Calculated properties

Task: estimate the r2SCAN+rVV10 result for the etch step (*Si)2(*SiH)SiBr + HBr(g) → (*Si)(*SiH)SiBr2 + *SiH (HBr breaking the Si-Si back bond) on Si(100)-(2×1), with one H on each dimer atom (1.18 nm² cell).
Answer: change in the cell's outward dipole (after the step, with any gaseous product gone, from the surface before the step) -0.11 e Å

Q: What does DD-r2SCAN give for a Re dopant on a Mg site in MgO (net spin 1 μB at charge 0 and 0 μB at charge -1) (remark: such values missed their lab check)?
A: The emission width at 0 K (hole capture at charge -1) is 0.71 eV.

Q: What does RPBE on rescaled PBEsol geometries give for adsorbed C* on the (111) facet of cubic Ir [Fm3̄m, No. 225] (unreconstructed, with the B step (close-packed, with a triangular microfacet), on the vicinal (332) surface with terraces 12.5 Å wide, one C per 8.1 Å of step, with C at the step, bonded to 1 Ir of the step's edge, 1 Ir of the terrace and 2 Ir of the step's foot) (remark: not checked against measurements)?
A: The energy relative to its best terrace site is -0.07 eV.

Q: What does DD-r2SCAN give for Ca on Al's site next to Ca on Al's site in α-Al2O3 [R-3c] (in its lowest form at each charge) (remark: not checked against measurements)?
A: The relaxation volume (charge 0) is 24.5 Å³, the slope of the formation energy with tensile biaxial strain in the (001) plane (charge 0) is -814 meV/%, the slope of the formation energy with tensile strain under uniaxial stress along [100] (charge 0, minimum over orientations) is -352 meV/% and the slope of the formation energy with tensile strain under uniaxial stress along [100] (charge 0, maximum over orientations) is -234 meV/%.

Task: estimate the r2SCAN+rVV10 result for a shorted capacitor of polar (Pca21) Hf0.5Zr0.5O2 (001) between O-ended RuO2(100) electrodes (8 cation planes thick, ordered alloy, rutile RuO2 strained to fit the film, abrupt single-domain model, polarization counted from cubic fluorite, with 1/2 O added for each outermost cation at its top interface, polarized toward the top interface) (remark: not checked against measurements).
Answer: out-of-plane polarization in the film's middle as a share of the bulk's 107 %

Q: What does RPBE on r2SCAN geometries give for migration of the Fe interstitial in hexagonal TaN [P6̄2m, No. 189] (remark: not checked against measurements; a lower path may be missing)?
A: The migration barrier (along [001]) is 1.38 eV and the upper bound on the migration barrier (in all three dimensions) is 2.17 eV.

Task: estimate the r2SCAN on HSE06 geometries result for an Au dopant on a Ga site in GaAs (charge 0, spin 1, about C3v symmetry, nucleus: As with 4 Ga at 2.45 Å, 6.26 Å from the atom with the most spin, mean of 3 alike) (remark: the ground state is unsure; sensitive to the k-mesh; the isotropic part lacks core polarization; in a test radical the isotropic part was over 25% off the all-electron value).
Answer: isotropic ⁷⁵As hyperfine coupling a 7.43 MHz and axial ⁷⁵As hyperfine coupling b (A∥ = a + 2b) 4.36 MHz

Q: What does CCSD(T)//ωB97X-D3(BJ) give for dissociative electron capture by BH₂(NiPr₂) in the gas phase giving BH₂ + NiPr₂⁻ (remark: not checked against measurements)?
A: The thermochemical threshold energy at 0 K is 4.77 eV.